Computed values

According to DFT (PBEsol), Na2ScSe4Y [P2/m] has a formation energy of -1.6 eV/atom. At the r2SCAN+D3(BJ)+SOC level, a (110) slab of RhTa2Zr2 [I4/mmm] (d_slab = 7.0 Å) shows a surface energy of 2.5 J/m2. According to HSE06 hybrid DFT, Co2CuFeGe8La4 [Cm] has a formation energy of -0.5 eV/atom. At the r2SCAN meta-GGA level, a (101) slab of Au2Cu3 [I4/mmm] (d_slab = 9.0 Å) shows a work function of 4.6 eV. According to r2SCAN meta-GGA, BaO9Pb2Sc4 [R-3m] (remark: doubtful: the cell and its end members may not have kept one structure) has an energy of mixing from Ba3Sc4O9 and Pb3Sc4O9 in the R-3m structure of -32.05 meV/atom. According to GAM, a (0001) slab of Ag3AuPt2 [P-3m1] (d_slab = 21.2 Å) has a theoretical band gap of 0.0 eV. According to BLYP, a neutral Sr vacancy in SrPd2Au4 [I4/mmm] (28-atom cell, from the pure elements) (remark: doubtful: it includes the strain energy of another functional's geometry) has a formation energy of 3.1 eV. At the HSE06 hybrid DFT level, the (100) surface of Cs5F4Cl [C2/m] (12.5 Å film) shows an electron affinity of 0.5 eV. According to HSE06 hybrid DFT, a (001) slab of vanadium(III) fluoride [Pnma] (d_slab = 7.8 Å) (remark: doubtful: it includes the strain energy of another functional's geometry) has a surface energy of 0.9 J/m2. At the r2SCAN meta-GGA level, the W_{Mo}× defect (next to 12 Al) in Al10Cu2Mo3W [Cmmm] (32-site supercell, all Δμ = 0 relative to the elemental phases) shows a formation energy of 0.6 eV. According to DFT (PBEsol), the Si_{Al} defect in Al2CMo3 [P4132] (sublattice concentration 1/8) has a density of states within about 0.4 eV of the Fermi level of 0.624 states/eV per atom. At the r2SCAN-L level, AgIrRu6 [P4/mmm] shows a density of states within about 0.4 eV of the Fermi level of 1.206 states/eV per atom. At the r2SCAN+rVV10 level, a (100) slab of Al2LaNiRh [P4/nmm] (d_slab = 6.4 Å) shows a work function of 3.8 eV. At the PET-OMAD-S (machine-learned potential) level, a neutral La vacancy (site 2 of 2) in La3Pt4Ge2 [C2/m] (27-atom cell, from the pure elements) shows a formation energy of 4.1 eV. According to HSE06 hybrid DFT, Ba2TaNbO6 [Fm-3m] (remark: doubtful: it includes the strain energy of another functional's geometry) has a formation energy of -2.9 eV/atom. According to DFT-LDA, a (11-20) slab of Cl6GeRbV [P312] (d_slab = 13.0 Å) has a largest spin moment on one atom of 2.075 μB. According to r2SCAN meta-GGA, a neutral Pt vacancy (site 2 of 4) in Pt9Pd2Sb [P4/mmm] (24-atom cell) has a mean outward shift of the defect site's first shell of neighbours of -0.046 Å and a largest shift of a host atom of 0.132 Å. At the HISS level, a (100) slab of In3Ti [I4/mmm] (d_slab = 6.2 Å) (remark: doubtful) shows a density of states within about 0.2 eV of the Fermi level of 0.478 states/eV per atom. At the PET-OMat-S (machine-learned potential) level, MnAsSe [P21/c] shows a bulk modulus of 102 GPa. According to r2SCAN meta-GGA, the Va_{Zn}× defect (next to 6 Hf, 3 In and 2 Zn) in Hf2InZn3 [Fmmm] (36-site supercell, all Δμ = 0 relative to the elemental phases) has a formation energy of 2.0 eV. At the DFT-LDA level, B substituting for Zn (4-fold site) in Zn2HfO4 [Imma] (1 in 8) (remark: doubtful: it includes the strain energy of another functional's geometry) shows a substitution energy of 1.5 eV. According to DFT (PBEsol), La6InSn2 [P-62m] (remark: without LO-TO splitting) has a highest zone-center phonon frequency of 146 cm-1. According to vdW-DF3-opt2, AgAl6Cu4Ni [I4/mmm] (remark: doubtful: it includes the strain energy of another functional's geometry) has an energy of mixing from Cu2NiAl3 and Cu2AgAl3 in the P4/mmm structure of 35.40 meV/atom. At the HSE06 hybrid DFT level, a (311) slab of InPd3 [Pm-3m] (d_slab = 7.2 Å) shows a density of states within about 0.2 eV of the Fermi level of 0.319 states/eV per atom. According to GW (G0W0@r2SCAN), the P_{O} defect (next to 3 Ca and 3 Mg) in Ca2MgO3 [P-3m1] (sublattice concentration 1/12) has a theoretical widest gap near the Fermi level of 2.716 eV and a theoretical gap between filled and empty levels of 1.633 eV. At the rVV10 level, a (10-10) slab of O8SiSrV2 [P-3] (d_slab = 13.8 Å) shows a theoretical band gap of 2.8 eV. At the DFT (PBEsol) level, IrMgSc2 [P4/mmm] shows a theoretical band gap of 0.0 eV. At the rev-vdW-DF2 level, AuCo2Si4 [R-3m] shows a density of states within about 0.4 eV of the Fermi level of 0.399 states/eV per atom. According to MS1, a (100) slab of GaIn4Te5 [Immm] (d_slab = 8.6 Å) (remark: doubtful: it includes the strain energy of another functional's geometry) has a surface energy of 0.3 J/m2. According to r2SCAN meta-GGA, Ge5N8Sn [I-4] has a lattice constant a of 6.907 Å and a lattice constant c of 6.980 Å. At the DFT-LDA level, Ag3NbSe3Te [R3m] shows a theoretical band gap of 1.2 eV. At the AM05 level, Si2TaZr2 [P4/mbm] shows a formation energy of -0.9 eV/atom.